formula  symmetry  system  theory  remark  ΔE_sub [eV]
S₄SnW  -  point defect Al_Sn in a sheet, 1 in 6  HSE  doubtful: the cells may differ in a second way, such as a distortion that only some of them made, so their differences needn't come from the stated change  -1.84
Mo3Te4  R-3  N substituting for Te (3-fold site), 1 in 16  r2SCAN+SOC  -  1.01
monoclinic niobium tetratelluride  C2/c, no. 15  point defect Bi_Nb, 1 in 6  GGA-PBEsol  -  2.41
post-perovskite calcium iridate  -  point defect In_Ir, 1 in 6  r²SCAN  -  -1.50
cubic BaNbO₃  -  point defect Y_Ba, 1 in 8  r2SCAN+D3(BJ)-ATM+SOC  doubtful: it includes the strain energy of another functional's geometry  1.76
orthorhombic AlBIn₂Sb₄  Pmm2, no. 25  point defect Be_B, 1 in 4  mBEEF  doubtful: it includes the strain energy of another functional's geometry  -1.55
rhombohedral AlBi₂Ga  R3m, no. 160  point defect Sb_Bi (next to 3 Al and 1 Ga), 1 in 14  HSE  doubtful: it includes the strain energy of another functional's geometry  -0.46
hexagonal AuN₂SbTi₄  P-6m2, no. 187  point defect Sn_Sb, 1 in 4  vdW-DF2  doubtful: it includes the strain energy of another functional's geometry  -0.24
triclinic As₂In₇Sb₅  P1, no. 1  point defect Ga_In (site 1 of 7), 1 in 14  LDA  doubtful: it includes the strain energy of another functional's geometry  -0.07
kotulskite (palladium monotelluride)  -  point defect Cl_Te, 1 in 16  GGA-PBEsol  -  0.31
NiTiO3  R3c  N substituting for O, 1 in 24  r²SCAN  not the ground state  4.24
orthorhombic Ba₂Ga₄In₃Sn  C222, no. 21  point defect Zn_Ga (site 2 of 3), 1 in 12  MACE-MPA-0 (machine-learned potential)  -  0.25
tetragonal PdTa  P4/nmm, no. 129  point defect Lu_Pd, 1 in 16  optB88-vdW  doubtful: it includes the strain energy of another functional's geometry  1.69
orthorhombic zinc orthovanadate  Cmce, no. 64  point defect Ag_Zn (site 2 of 2), 1 in 6  GGA-PBEsol  -  3.52
Co2AlSi2  P-3m1  Li substituting for Al, 1 in 6  r²SCAN  -  1.10
hexagonal N₄NbTa₂V  P-6m2, no. 187  point defect Mn_V, 1 in 4  r2SCAN+rVV10  doubtful  2.09